DFT results

1. bare rutile GeO2(110), etch step CH2F2(g) → CH2F (on 1 O) + F (on 1 Ge) (CH2F2 breaking its C-F bond), 1.07 nm² cell: r2SCAN+rVV10 (remark: sensitive to the slab's thickness) zero-point correction to the activation barrier (from the adsorbed state) -0.04 eV, zero-point correction to the transition-state energy (relative to the separated reactants) 0.01 eV, zero-point correction to the adsorption energy before reaction 0.05 eV, zero-point correction to the reaction energy (from the separated reactants to the product) 0.06 eV
2. amorphous In-Zn-O with In:Zn = 1:1, O atom (bonded to 4 In; 3.34 Å from the defect) at an O vacancy with one H 2.3 Å away (charge -1; as H on metal; the missing O was bonded to 1 In and 3 Zn; the metals nearest to the vacant site are In at 1.5 Å, Zn at 1.7 Å, Zn at 1.9 Å, Zn at 2.4 Å and Zn at 3.4 Å): HSE06 on r2SCAN geometries (remark: such values missed their lab check; a learned potential made the glass; it may ionize in a larger cell; metals trap two of the electrons, and in HSE06 such forms are almost never as stable as charge +1) quadrupole coupling C_Q of ¹⁷O -2.20 MHz
3. single CuInP2S6-type layer of CuInP2Se6, under +2% biaxial strain, homogeneous polarization switching with fixed lattice constants: HSE06 on r2SCAN+rVV10 geometries (remark: not checked against measurements; not at this method's own saddle) switching barrier 155.46 meV per 10-atom cell
4. In interstitial at the a-SiO2/a-InGaZnO4 interface, structural model 2, 5.1 Å into the amorphous InGaZnO4 from interface 1, bonded to 5 O at charge +3: r2SCAN (remark: one site in one model; shallow levels aren't counted; includes a wider rearrangement of the stack; the defect moves or rebonds away from this site) stable charge across the gap of amorphous InGaZnO4 3 e
5. Si(100)-(2×1) with the dangling bond of each dimer atom saturated by H, gain peak (mostly the antisymmetric C-H stretch of CH3 bonded to O; the lower in wavenumber of 2 such) in the infrared difference spectrum (after less before, reacting groups only, field normal to the surface, 20 cm-1 line width) of the step Si-H* + SiPh(OMe)3 → Si-SiPh(OMe)2* + MeOH, cell area 1.2 nm²: r2SCAN+rVV10 (remark: not checked against measurements; the product may have lower forms) infrared intensity gained (per cell, as that of one line of the same height) 6.0 km/mol
6. monoclinic zirconia, calcium–silicon complex (Ca_Zr–Si_Zr), charge -1, spin 1/2, about C1 symmetry, nucleus: Si with 4 O at 1.62 to 1.69 Å, part of the defect, 3.0 Å from the atom with the most spin: HSE06 (remark: this charge is never the stable one; the isotropic part lacks core polarization) isotropic ²⁹Si hyperfine coupling a 11.9 MHz, axial ²⁹Si hyperfine coupling b (A∥ = a + 2b) -0.40 MHz
7. second intermediate in the aqueous cleavage of the Si-O bond of SiF3-OTi(OH)3 (a cluster model of a silicate of Ti) by F⁻, 3 further explicit waters, etchant at 1 mol/L, associative path; at this point: adduct: ωB97M-V/SMD//B3LYP-D4 Si-O Wiberg bond order (bond to the leaving group) 0.53, intrinsic atomic orbital charge on the central Si 1.97 e, intrinsic atomic orbital charge on the leaving O -0.77 e
8. amorphous In-Ga oxide (In:Ga = 1:1), Ga atom (bonded to 4 O; 2.87 Å from the defect) at interstitial H (charge +1; as a hydroxyl; nearest metals In at 2.5 Å, Ga at 2.7 Å, In at 2.7 Å, In at 2.8 Å and Ga at 2.9 Å): HSE06 on r2SCAN geometries (remark: such values missed their lab check; a learned potential made the glass) quadrupole coupling C_Q of ⁷¹Ga 23.8 MHz
9. the gas-phase protolysis Ru(Me-amd)2(CO)2 + HCOOH → Ru(Me-amd)(HCOO)(CO)2 + HMe-amd, HMe-amd: N,N'-dimethylacetamidine, Me-amd: N,N'-dimethylacetamidinate: transition-state theory with Eckart tunneling on PW6B95-D3(BJ)//ωB97X-D3(BJ) (remark: the same calculation in ωB97M-V missed its lab check on rates) log10 of the rate constant in cm³ molecule⁻¹ s⁻¹ (100 °C, high-pressure limit) -18.3, log10 of the rate constant in cm³ molecule⁻¹ s⁻¹ (200 °C, high-pressure limit) -17.7, log10 of the rate constant in cm³ molecule⁻¹ s⁻¹ (300 °C, high-pressure limit) -17.2, log10 of the rate constant in cm³ molecule⁻¹ s⁻¹ (400 °C, high-pressure limit) -16.8
10. TaN(100) (cubic, clean, distorted), O atom (bonded to C and Si, and to Ta of the surface; O-C 1.43 Å, O-Si 1.84 Å, O-surface Ta 2.21 Å; one of 2 alike) of intact adsorbed Si(OEt)4, adsorbed at a surface density of 0.65 × 10¹⁴ per cm²: r2SCAN ΔSCF on r2SCAN+rVV10 geometries (remark: its lab check passed, but had no case like this; the thin slab distorts; the surface is metastable, as it has a lower form; the slab is probably too thin, so it may be 0.4 eV off; the hole is probably overscreened in this small cell) core-level O 1s binding energy (from the Fermi level, calibrated to one measured line) 533.00 eV
11. V_O near the SiO2/Si(111) interface, a-SiO2 side, 3.3 Å from interface 1, site with 2 Si nearest neighbors: HISS (remark: one site in one model; shallow levels aren't counted) stable charge across the gap of Si 0.00 e
12. glassy Ga2O3, one Ar atom, energetically preferred site in one glass model, centered 1.28 Å from the nearest atom of the unperturbed network, closest approach Ar–O at 2.69 Å, guest at rest: r2SCAN+rVV10 (remark: a learned potential made the glass; bonds of the glass change) Bader charge of Ar -0.02 e, largest displacement of an atom of the glass 1.94 Å, strain energy of the glass 0.60 eV, strain energy that stays once the gas is removed 0.28 eV
13. (111)-oriented bixbyite In2O3 with a bare surface, O atom (bonded to H and C, and to In of the surface; donating an H bond to O) of intact adsorbed hexafluoroacetylacetone (enol), adsorbed at a surface density of 0.56 × 10¹⁴ per cm²: r2SCAN+rVV10 bond length O-H 1.03 Å, bond length O-C 1.45 Å, bond length O-In (to the surface) 2.22 Å, hydrogen-bond length from H to its acceptor (donated to O) 1.52 Å, height above the adsorbate-free surface's top heavy atom 1.0 Å
14. hydroxylated monoclinic HfO2(001), with 7.6 bridging OH per nm², reaction O-H* + (O)2GaMe* → (O)3Ga* + CH4 (later ligand exchange; following O-H* + GaMe3 → O-GaMe2* + CH4 and then O-H* + O-GaMe2* → (O)2GaMe* + CH4; the grafted Ga is bonded to three O of the surface), 1.06 nm² supercell: r2SCAN+rVV10 (remark: may be largely strain) length of the new Ga-O bond in the product 1.80 Å
15. O-deficient monoclinic HfO2 (P21/c) with 3.12% of O sites vacant and uncompensated, in its most stable orientation for a coherent match to the (001) plane of the polar polymorph under -2% biaxial strain, Hf32O62 supercell: r2SCAN (remark: not checked against measurements) energy relative to the polar Pca21 film -45.0 meV per formula unit
16. the reaction Rh(acac)(CO)2* → Rh(CO)2* + acac* on Rh(211) precovered with 7.9 O per nm², 1.78 nm² cell, acac: acetylacetonate: r2SCAN+rVV10//rev-vdW-DF2 (remark: the same calculation in rev-vdW-DF2 missed its lab check on clean surfaces' barriers; the surface itself rearranges; DFT didn't follow the whole path; the slab's lower magnetic state isn't used; it binds differently on the clean surface) energy of the transition state less that on the clean surface, both relative to the gas 3.02 eV